Calculated properties

When Y2PdNiAl4 (space group Amm2, No. 38) is calculated with hybrid DFT (HSE06), the computed band gap is 0.00 eV.
We ran DD-RSH-CAM on Mg2SSe (space group P-4m2, No. 115) and found that its computed band gap is 4.57 eV.